cubic CoPbGe (F-43m) by GGA-PBEsol -> density 10.28 g/cm³, energy above competing phases 397 meV/atom, states at Fermi level 0.57 per eV per atom
cubic Li3VS4 (P-43m) by r²SCAN -> density 1.59 g/cm³, energy above competing phases -6 meV/atom, cohesive energy 3.91 eV/atom
zircon-type ThGeO4 by r²SCAN -> formation energy -3.02 eV per atom
tetragonal Sc4ZrN5 (I4/mmm) by r²SCAN -> density 4.93 g/cm³, energy above competing phases 8 meV/atom, cohesive energy 6.74 eV/atom, states at Fermi level 0.13 per eV per atom